First-principles data

1. a-Ga-Zn-O (cation ratio Ga:Zn = 1:5), Zn atom (bonded to 4 O at 1.92 to 1.99 Å), defect-free, quenched sample 5: r²SCAN with semicore states (remark: such values missed their lab check; a learned potential made the glass) quadrupole coupling C_Q of ⁶⁷Zn 11.0 MHz
2. wurtzite aluminum nitride (No. 186), Y replacing Al complexed with a N interstitial (Y_{Al}–N_{i}), charge -1, Cs symmetry: r2SCAN meta-GGA bond length N-N (at the defect) 1.489 Å, net spin moment 0 μB
3. HfO2 (Pca21), cleavage on the (010) plane, polar orthorhombic structure, axes b < c < a, cut between atomic planes 0.71 Å apart, with O outermost on both sides: r2SCAN meta-GGA rigid separation energy (at a rigid opening of 1.4 Å) 4.694 J/m², rigid separation energy (at a rigid opening of 1.9 Å) 5.323 J/m², rigid separation energy (at a rigid opening of 2.6 Å) 5.677 J/m², rigid separation energy (at a rigid opening of 3.6 Å) 5.824 J/m², rigid separation energy (rigidly separated, far apart) 5.861 J/m²
4. clean Ge0.875Sn0.125(001)-2×1, strained to the lattice of Ge (−1.9%), reaction SiH3CH3(g) → SiH2CH3* + H* (dissociative adsorption) at the two atoms of one dimer (bare Ge and bare Ge), 2.56 nm² cell: RPBE//r²SCAN+rVV10 (remark: r2SCAN+rVV10 missed its lab check on barriers; a lower path may exist; one random arrangement of the alloy) activation barrier (from the adsorbed state) 0.72 eV, transition-state energy (relative to the separated reactants) 0.90 eV, reverse barrier 1.53 eV, overall barrier (largest rise from any state to a later one) 0.90 eV
5. Br* on Si-terminated tetragonal WSi2(112) pre-covered with 6.4 Br nm⁻², 1.24 nm² cell: r²SCAN+rVV10//rev-vdW-DF2 (remark: the same calculation in rev-vdW-DF2 missed its lab check on clean surfaces; the surface itself rearranges; the layer rearranges into a higher form than its reference, and a lower one may exist; the layer has a lower arrangement that the search missed) adsorption energy (negative if bound) -2.75 eV, change in adsorption energy from the clean surface (positive if weaker) 0.67 eV
6. Pca2_1 Hf0.5Zr0.5O2:(La,Gd) with 6.25% La and 6.25% Gd on the cation sublattice and 3.12% charge-compensating V_O on the O sublattice, stress-free, one quasi-random Hf14Zr14La2Gd2O62 cell: HSE06 hybrid DFT (remark: not checked against measurements) Hill bulk modulus 190 GPa, Hill shear modulus 87 GPa
7. SiO2 on (001)-oriented Si (structure model 3), Si dangling bond (backed by three Si, a centre of the Pb family) near the interface, 0.9 Å into the Si from interface 1, total charge 0, reaction: Si-H + HF → Si-F + H2: r²SCAN+rVV10 (remark: one path at one site in one model; the products have a lower arrangement; not checked against measurements) reverse barrier 1.95 eV, reaction energy (final less initial state) -0.41 eV
8. the reaction AlH(CH3)2* → AlH(CH3)* + CH3* on Al-terminated Al3Ta(110) precovered with 17.9 Ta per nm², 1.4 nm² cell: rev-vdW-DF2 (remark: this method missed its lab check on clean surfaces' barriers; an adsorbed state may be short-lived; the barrier may be too high, as the path starts above the reactants' lowest state; further bonds break past the saddle) reverse activation barrier from the separately adsorbed products 0.92 eV
9. rhombohedral perovskite lanthanum aluminate, Ni replacing Al (Ni_{Al}), net spin 0 μB at charge +1 and 1 μB at charge 0: HSE06 hybrid DFT (remark: such values missed their lab check) relaxation energy (charge +1, from the geometry of charge 0) 1.10 eV, Huang Rhys factor (charge +1, from the geometry of charge 0) 25, effective phonon energy (charge +1, along the +1/0 configuration coordinate) 37 meV, relaxation energy (charge 0, from the geometry of charge +1) 1.20 eV, Huang Rhys factor (charge 0, from the geometry of charge +1) 28, effective phonon energy (charge 0, along the +1/0 configuration coordinate) 37 meV
10. bare wurtzite ZnO(10-10), surface Zn atom (bonded to H and 3 O; 0.1 Å above the adsorbate-free surface's top heavy atom) beside reacted Si2H6 (split into H4Si2 (on O and Zn) and 2 × H (on Zn)), coverage 0.75 per nm²: PBEsol ΔSCF on r²SCAN+rVV10 geometries (remark: its lab check passed, but had no case like this; other products may be lower) core-level Zn 2p3/2 binding-energy shift (relative to the substrate's own line) 0.85 eV
11. single Cr atom on freestanding 1T-ZrS2 monolayer with one S vacancy in the top S layer, at its deepest site: r²SCAN+rVV10 height above the sheet's mid-plane -1.92 Å, Bader charge of Cr 0.68 e, Hirshfeld moment of Cr 3.21 μB, net spin moment 2 μB, shortest Cr-S distance 2.27 Å, shortest Cr-Zr distance 2.92 Å
12. 2H-MoS2 (P63/mmc), C on S's site next to F on S's site, 2H polytype, at the measured lattice, charge 0, C3v symmetry, local vibrational mode: the 2nd highest of 2, 2-fold degenerate: r2SCAN meta-GGA isotope shift of the harmonic wavenumber (¹³C in place of ¹²C at the defect's C) -23.0 cm-1
13. aq. reaction forming Mo(O)2(OH)(NH2) plus Mo(O)2F(OH) from HF plus Mo(O)2(OH)(NHMo(O)2(OH)), undissociated molecules at 1 mol/L in pure water, no explicit solvent: ωB97M-V/SMD//B3LYP-D4 (remark: checked against only a few measurements; the continuum hydrates HF too weakly) Gibbs energy of reaction at 25 °C -81.7 kJ/mol, electronic energy of reaction -82.1 kJ/mol
14. Ti3AlC(001)/amorphous HfO2/Ti3AlC(001), added N atom (bonded to 1 Al at 1.84 Å, 2 Hf at 2.04 to 2.10 Å and 1 Ti at 2.44 Å; 1.6 Å into the amorphous HfO2 from the electrode's outer plane) at N on O's site (1.6 Å into the amorphous HfO2 from the electrode's outer plane) in a stack: r²SCAN ΔSCF (remark: atoms' shifts narrowly missed their lab check; one small model of the interface; the stack's own moments are left out; the oxide's binding energies are probably too high) core-level N 1s binding energy (from the Fermi level, calibrated to one measured line) 396.17 eV
15. the reactant complex of the gas-phase ligand exchange NiCl2 + Al(C2H5)3 → Ni(C2H5)Cl + Al(C2H5)2Cl, triplet: PBE0-D3(BJ)//ωB97X-D3(BJ) (remark: not checked against measurements) enthalpy at 298 K relative to the separated reactants -39.4 kJ/mol
16. Re (rhenium) (No. 194), unsupported nanowire of diameter 0.77 nm with its axis along [10-10], made, 15 atoms per repeat, 300 K, current along the wire: PBEsol on rescaled r²SCAN geometries (remark: not checked against measurements) ballistic conductance 3.60 G₀, ballistic conductance per cross-sectional area 0.609 ×10¹⁵ S/m², ratio to the bulk's ballistic conductance per area 0.527, ratio to the bulk's conductivity (at the same constant relaxation time) 0.247
17. C-type yttrium oxide, Al replacing Y complexed with Zr replacing Y (Al_{Y}–Zr_{Y}), charge 0, spin 1/2, on the Y site with 6 O at a mean 2.28 Å and the Y site with 6 O at a mean 2.28 Å, about C1 symmetry, nucleus: Y with 6 O at 2.24 to 2.42 Å, with the most spin: r²SCAN on HSE06 geometries net spin on the atom (in its Voronoi cell) 0.194 electrons
18. stibnite (antimony trisulfide), Cr replacing Sb (Cr_{Sb}), on the 4c site with 5 S neighbours at a mean 2.70 Å: r²SCAN+rVV10 with HSE06 band edges (remark: a further charge may be stable; a charge may not be stable; the carriers may be the host's own; this method missed its lab check) lowest stable charge -3 e
19. KNbO3 in its perovskite form, stress-free, space group R3m, pseudocubic axes a ≤ b ≤ c: DFT-LDA (remark: the same calculation in r2SCAN+rVV10 missed its lab check; the cell is polar, so this may be a frozen ferroelectric's response; one mode may be slightly unstable) soft-mode share of the ionic permittivity along a 0.74, soft-mode share of the ionic permittivity along b 0.74
20. reaction CoCp(CO)2* → Co(cyclo[CCHCHCHCH])(CO)2* + H* on Si-terminated CoSi2(111) precovered with 3.4 (Cp) per nm², 1.49 nm² cell: rev-vdW-DF2 (remark: the barrier may be far too high, as the path may not begin at the reactant's lowest pose; the surface itself rearranges; the layer rearranges into a higher form than its reference, and a lower one may exist; the search may have missed a lower arrangement of the layer) C-H distance in the transition state (breaking bond) 1.58 Å, magnitude of the transition state's imaginary frequency (rigid slab) 1163 cm-1, net Bader charge on the adsorbate in the transition state -2.30 e, zero-point correction to the forward barrier -0.19 eV
21. Si–H bond cleavage in the silicon cluster model Si(SiH3)2(OH)-H by OH⁻ in aqueous solution, 3 further explicit waters, etchant at 1 mol/L, an alternative to the lowest path found, associative path: PBE0-D3(BJ)/SMD//B3LYP-D4 (remark: this method missed its lab check; rough, as a constrained structure stands in for a saddle) Gibbs energy barrier at 25 °C (largest rise from the reactants or any minimum reached first) 51.8 kJ/mol
22. reaction Si2Cl6* → SiCl2SiCl3* + Cl* on Si-terminated PtSi(011) (axes b < a < c) precovered with 3.8 CH2CHCH2 per nm², 1.58 nm² cell: harmonic transition-state theory on RPBE//rev-vdW-DF2 (remark: the barrier may be too high, as the path starts above the reactants' lowest state; the barrier may be too low, as DFT didn't follow the whole path; may be too fast, as any rise to the separated fragments isn't counted) log10 of the reaction probability per collision from the gas (300 °C, if the layer doesn't block it) -18.3
23. surface reaction CpAl(CH3CH(CH2)CH3)2(ads) → CpAl(CH3CH(CH2)CH3)(ads) + CH3CH(CH2)CH3(ads) on Al/Ru-terminated RuAl(110): harmonic transition-state theory on optB88-vdW//rev-vdW-DF2 (remark: the same calculation in rev-vdW-DF2 missed its lab check on barriers; an adsorbate's ring lies on the surface, and has nearly left its metal; the barrier may be too low, as DFT didn't follow the whole path) log10 of the forward rate constant in s⁻¹ (200 °C) 6.5, log10 of the forward rate constant in s⁻¹ (300 °C) 7.7, log10 of the forward rate constant in s⁻¹ (400 °C) 8.5, log10 of the backward rate constant in s⁻¹ (300 °C, per site at unit coverages) 6.6
24. hydroxyl-covered monoclinic ZrO2(-111) with a bridging OH density of 4.5 × 10¹⁴ cm⁻², Sn atom (bonded to 4 N, and to O of the surface) of intact adsorbed Sn(NMe2)4, coverage 0.75 per nm²: PBEsol ΔSCF on r²SCAN+rVV10 geometries (remark: its lab check passed, but had no case like this; its calibration, in a metal, may not carry over; a bond of the surface opens) core-level Sn 3d5/2 binding energy (from the vacuum level of the adsorbate-free surface, calibrated to one measured line) 490.78 eV
25. N-terminated ε-TaN(10-11) with Hf in place of one N atom in the top plane, Hf relaxes off the site: rev-vdW-DF2 (remark: this method missed its lab check on pure metals) substitution energy (Hf taken from solid Hf, N returned to gaseous NH3 minus 3/2 H2) 2.92 eV
26. cluster of 2 Sb atoms on α-cristobalite SiO2(101) terminated by 2.4 OSi(CH3)3 and 2.4 OH groups per square nanometer, lowest flat-lying form: r²SCAN+rVV10 shortest Sb-Sb distance within the cluster 2.48 Å, shortest distance to a surface H atom 3.35 Å, net Bader charge on the cluster 0.05 e, net Hirshfeld spin moment on the cluster 0.0 μB, adhesion energy against the free cluster frozen in this shape (positive if bound) 0.26 eV
27. clean Pd(111) single-crystal surface, ordered monolayer of the phosphonic acid C12H27O3P (R-PO(OH)2 → RPO3H* + ½ H2, R = dodecyl), 4.36 molecules per nm², 2 per cell: r²SCAN+rVV10 on rev-vdW-DF2 geometries (remark: this kind of calculation missed its lab check; r2SCAN+rVV10's magnetism here may be an artefact; such changes were mostly too negative; without spin, though the layer may be magnetic) change in work function on coating -1.49 eV
28. a-In-Zn-O (cation ratio In:Zn = 2:1), O atom (bonded to 3 In and 1 Zn; 3.12 Å from the defect) at an O vacancy (charge 0; the missing O was bonded to 3 In; nearest metals In at 1.9 Å, In at 2.0 Å, In at 2.5 Å, Zn at 3.0 Å and Zn at 3.1 Å): HSE06 on r²SCAN geometries (remark: such values missed their lab check; a learned potential made the glass) quadrupole coupling C_Q of ¹⁷O 5.19 MHz
29. the product complex of the gas-phase ligand exchange TiHCpCl2 + AlH3 → TiH2CpCl + AlH2Cl, singlet: ωB97X-D3(BJ) entropy at 298 K and 1 bar relative to the separated reactants -156.2 J/(mol K), Ti-Al distance (additional bond between the two reactants) 2.69 Å, Ti-Al Mayer bond order (additional bond between the two reactants) 0.44, Ti-H distance (additional bond between the two reactants) 1.84 Å, Ti-H Mayer bond order (additional bond between the two reactants) 0.43, total Hirshfeld charge on the first reactant's atoms -0.06 e
30. Ti diffusion along the bcc-Mo Σ13 (431)[-111] symmetrical tilt grain boundary: DFT (PBEsol) (remark: the same calculation in r2SCAN missed its lab check) activation energy including any defect formation (along [-111]) 3.04 eV, activation energy including any defect formation (along [2-57]) 3.11 eV, activation energy in the easiest direction minus the bulk's -1.34 eV, activation energy in the easiest direction minus the bulk's, plus the segregation energy -1.35 eV
31. Ir(Me-amd)(CO)2 adsorbed on Ir(111) precovered with 7.4 Si per nm², 1.61 nm² cell, Me-amd: N,N'-dimethylacetamidinate: RPBE//rev-vdW-DF2 (remark: the same calculation in rev-vdW-DF2 missed its lab check on clean surfaces; the surface itself rearranges) adsorption energy (negative if bound) -1.36 eV
32. bixbyite indium oxide (No. 206), Mn replacing In (Mn_{In}), on the In site with 6 O neighbours at a mean 2.18 Å, net spin 3 μB at charge +1 and 4 μB at charge 0, in a metastable form at charge 0: r2SCAN meta-GGA (remark: one charge would lose its carrier to a band; the host also self-traps holes; from an extrapolated curve; such barriers missed their lab check, and real ones can be far lower) Marcus capture barrier (hole capture at charge 0) 0.13 eV